Simulation summary

At the DFT-PBEsol level, the (100) face of CoLa4Te2 [No. 139] (9.7 Å thick film) shows an E_vac − EF of 2.67 eV.

According to hybrid DFT (HSE06), the (110) face of AgY2Mg [No. 123] (13.0 Å thick film) has a calculated band-gap energy of 0.00 eV.

According to DFT (LDA), the (110) face of NiCrN2 [No. 122] (4.5 Å thick film) (remark: doubtful: it includes the strain energy of another functional's geometry) has a surface energy σ of 1.97 J/m2.

At the hybrid DFT (HSE06) level, the (11-20) face of ZrHf2SiC4 [No. 156] (7.0 Å thick film) shows a calculated band-gap energy of 1.59 eV.

According to hybrid DFT (HSE06), the (10-11) face of ilmenite-type TiZnO3 (4.2 Å thick film) has a VBM depth below vacuum of 7.18 eV.

At the HSE03 level, In5Te2SeS2 [R-3m] (remark: doubtful) shows a density of states N(E) averaged over approximately EF ± 0.2 eV of 0.327 states/eV per atom.

At the hybrid DFT (HSE06) level, the (10-10) face of Al3AgY3Ge2 [No. 189] (18.1 Å thick film) shows a calculated band-gap energy of 0.00 eV.

At the DFT-PBEsol level, Pb4Si4Ge5C3 [Imm2] shows a density of states N(E) averaged over approximately EF ± 0.4 eV of 0.316 states/eV per atom.

Experimentally, CdO (cubic, Fm-3m) has a formation enthalpy of -60.86 kcal/mol (298 K). According to hybrid DFT (HSE06), CdO [No. 223] has an enthalpy of formation of -0.98 eV per atom.

According to DFT-PBEsol, ordered SrTe0.25S0.75 [No. 221] has a mean atomic volume of 29.3 Å³ per atom.

At the DFT-PBEsol level, the Li_Si defect (6-fold site) in benitoite-type BaSi4O9 (1/8 substitution) shows a ΔE_sub of 10.17 eV.

According to WC, the Au_i (q = 0) defect in AuPd4La2Sb3 [No. 115] (simulation box of 30 atoms) has a density of states N(E) averaged over approximately EF ± 0.4 eV of 0.443 states/eV per atom.